Simulation summary

With r2SCAN meta-GGA, we obtain for Co incorporated on the Nb sublattice (4-fold site) in γ-Nb4N3 (dopant: Co, 5%) a density of states within about 0.4 eV of the Fermi level of 0.385 states/eV per atom, a spin polarisation near the Fermi level of -3.88 %, a net spin moment of the cell of 1.657 μB and a largest spin moment on one atom of 1.700 μB.
Calculations on Sb substituting for Ge in BaNiGe in Pnma (1 in 8) with HSE06 hybrid DFT yield a density of states within about 0.4 eV of the Fermi level of 0.370 states/eV per atom.